First-principles data

Q: What does rev-vdW-DF2 give for tetragonal MgLi2Cs3PSeS in P4/nmm?
A: The E_form is -1.1 eV per atom.

Q: What does r2SCAN meta-GGA give for tetragonal Pt4V3 in I4/mmm?
A: The magnetization M is 0.0 μB/atom.

Task: estimate the r2SCAN+U+rVV10 result for rhombohedral VLiF6 in R3.
Answer: incompressibility 19 GPa

Task: estimate the r2SCAN meta-GGA result for monoclinic Ta4CN3 in C2.
Answer: magnetization M 0.0 μB/atom